Computed values

With PBEsol, we obtain for Pb2SiGe3 [Cm, #8] a shortest Ge–neighbor distance in the first coordination shell of 2.409 angstrom and a maximum first-shell bond length around germanium of 2.726 angstrom.
With PBE0@PBE, we obtain for HfSnO4 [Cmmm, #65] (-0.5% uniaxial deformation along [001]) a calculated minimum vertical band gap of 4.675 eV.
Calculations on Zn3S2Te [I-4m2, #119] (under biaxial strain of -4.5% in the (001) plane) with PBE yield an ε_zz (z normal to the (001) plane) of 5.021 %.
Calculations on InBAlN3 [P21, #4] (-3.6% uniaxial deformation along [010]) with HSE06@PBE yield a calculated band gap of 3.44 eV.
With PBEsol, we obtain for Li2FeCuO4 [I-4m2, #119] a V/N of 8.4 A^3/atom.
Calculations on Ti2CN [P4/mmm, #123] with LAK yield a density of states within about 0.2 eV of the Fermi energy of 0.309 states/eV per atom and a mean magnitude of the group velocity on the Fermi surface of 6.229 10⁵ m/s.
With PBE, we obtain for wurtzite CuI (remark: doubtful) a mean clamped-ion dielectric constant of 6.182 and a long-wavelength refractive index n_∞ averaged over polarisation directions of 2.486. Experimentally, CuI (phase not stated) has a refractive index of 2.346 (at 589 nm, cubic form). Experimentally, CuI (zincblende, F-43m) has an electronic permittivity of 5.5.
Calculations on MgCdSe2 [P3m1] (-0.75% biaxial strain in the (11-20) plane) with PBE yield a strain-induced change in total energy of 0.729 meV/atom and an average in-plane normal stress (+ tensile, − compressive) of -0.484 GPa.